Simulation summary

With r²SCAN, we obtain for Al2In2N2PAs [Pmm2] an average distance d_avg from Al to the 2 nearest atoms of 1.979 Å.